DFT results

| compound | symmetry | system | functional | remark | result |
|---|---|---|---|---|---|
| Fe5Ge(11-20) | P-3m1 | film thickness 4.0 Å | DFT-HSE06 | - | average DOS within approximately ±0.2 eV of the Fermi level 0.354 states/eV per atom; spin polarisation near the Fermi level -26.90 %; largest local spin magnetic moment μ_spin 3.055 Bohr magnetons |
| CaLa5(110) | P4/mmm | film thickness 5.1 Å | DFT-HSE06 | - | average DOS within approximately ±0.2 eV of the Fermi level 1.169 states/eV per atom |
| Co2PdNi(11-20) | P-6m2 | film thickness 3.8 Å | DFT-PBEsol | - | average DOS within approximately ±0.2 eV of the Fermi level 1.310 states/eV per atom; spin polarisation near the Fermi level -71.92 %; largest local spin magnetic moment μ_spin 1.994 Bohr magnetons |
| CoPt3Ni3 | - | (010)-oriented film, thickness: approx. 7 Å, indexing: ordered cell, substitution: Au for outermost Pt | HSEsol | - | average DOS within approximately ±0.2 eV of the Fermi level 0.315 states/eV per atom; spin polarisation near the Fermi level -7.77 %; largest local spin magnetic moment μ_spin 2.382 Bohr magnetons |
| Y2Rh2Zn | C2/c | - | DFT-HSE06 | - | average DOS within approximately ±0.2 eV of the Fermi level 0.409 states/eV per atom |
| ZrSeTe | P63mc | - | r2SCAN+D3(BJ) | - | average DOS within approximately ±0.2 eV of the Fermi level 0.139 states/eV per atom |
| AlB2-type ZrB2 | - | - | MS-B86bl | - | average DOS within approximately ±0.2 eV of the Fermi level 0.104 states/eV per atom |
| Cr2Rh3Zn | P4/mmm | - | DFT-r2SCAN | - | average DOS within approximately ±0.2 eV of the Fermi level 0.791 states/eV per atom; spin polarisation near the Fermi level 65.79 %; largest local spin magnetic moment μ_spin 2.742 Bohr magnetons |
| La3GeS2 | Immm | - | r2SCAN+SOC | - | average DOS within approximately ±0.2 eV of the Fermi level 0.326 states/eV per atom |
| La4CoBi2(100) | I4/mmm | film thickness 9.9 Å | HISS | - | average DOS within approximately ±0.2 eV of the Fermi level 0.710 states/eV per atom |
| Au3In4Sb2 | Immm | - | DFT-r2SCAN | doubtful | average DOS within approximately ±0.2 eV of the Fermi level 0.267 states/eV per atom |
| Co5Ni(10-10) | P-62m | film thickness 3.7 Å | BEEF-vdW | - | average DOS within approximately ±0.2 eV of the Fermi level 1.495 states/eV per atom; spin polarisation near the Fermi level -80.29 %; largest local spin magnetic moment μ_spin 1.910 Bohr magnetons |
| VW3N4 | Imm2 | (100) surface, 4.2 Å film | DFT-PBEsol | - | average DOS within approximately ±0.2 eV of the Fermi level 0.591 states/eV per atom |
| Hf2ZnC | - | (10-10)-oriented film, ~8 Å thick, indexed on the ordered crystal's axes | DFT-HSE06 | - | average DOS within approximately ±0.2 eV of the Fermi level 0.514 states/eV per atom |
| LuLaO2(11-20) | R-3m | film thickness 6.7 Å | WC | - | average DOS within approximately ±0.2 eV of the Fermi level 0.537 states/eV per atom |
| MnNi2Ga3(110) | P4/mmm | film thickness 5.8 Å | DFT-HSE06 | - | average DOS within approximately ±0.2 eV of the Fermi level 0.329 states/eV per atom; largest local spin magnetic moment μ_spin 4.361 Bohr magnetons |
| LaYBC2(100) | I4mm | film thickness 9.4 Å | HSE12 | - | average DOS within approximately ±0.2 eV of the Fermi level 0.279 states/eV per atom |
| SrPdCuGe2 | I-4m2 | - | BEEF-vdW | - | average DOS within approximately ±0.2 eV of the Fermi level 0.477 states/eV per atom |
| Zr4RhGe(100) | I422 | film thickness 13.1 Å | r2SCAN+SOC | - | average DOS within approximately ±0.2 eV of the Fermi level 0.985 states/eV per atom |
| Sr4IrAu | P4/mmm | (101) surface, 16.9 Å film | r2SCAN+SOC | - | average DOS within approximately ±0.2 eV of the Fermi level 0.404 states/eV per atom |
| BaZnAlSi2 | I-4m2 | - | MS0 | - | average DOS within approximately ±0.2 eV of the Fermi level 0.350 states/eV per atom |
| Rb2TcCl2I4(110) | C2/m | film thickness 6.1 Å | DFT (LDA) | - | average DOS within approximately ±0.2 eV of the Fermi level 1.570 states/eV per atom |
| Sr2Au2Al(100) | Fdd2 | film thickness 5.4 Å | DFT-r2SCAN | - | average DOS within approximately ±0.2 eV of the Fermi level 0.744 states/eV per atom |
| Au2Al | - | (110)-oriented film, thickness: approx. 8 Å | vdW-DF3-opt2 | - | average DOS within approximately ±0.2 eV of the Fermi level 0.345 states/eV per atom |